La5Mg8Sn8 (C2/m) by r2SCAN => elastic stiffness C46 4.1 GPa
Sr2PrSbO6 (P21/c) by r2SCAN => elastic stiffness C46 9.6 GPa
GePdPt6 (Fmmm) by r2SCAN (remark: elastically unstable) => elastic stiffness C11 393 GPa, elastic stiffness C12 195 GPa, elastic stiffness C13 187 GPa, elastic stiffness C22 272 GPa, elastic stiffness C23 238 GPa, elastic stiffness C33 235 GPa
Cu2CdSnTe2Se2 (Fmm2) by r²SCAN+rVV10 => elastic stiffness C11 91.0 GPa, elastic stiffness C12 30.1 GPa, elastic stiffness C13 48.7 GPa, elastic stiffness C22 92.6 GPa, elastic stiffness C23 47.4 GPa, elastic stiffness C33 73.4 GPa